With HSE06, we obtain for the (100) CdZn2SSe2 surface (I-4m2, tetragonal) (8.0 Å thick layer) a calculated direct band gap of 2.554 eV.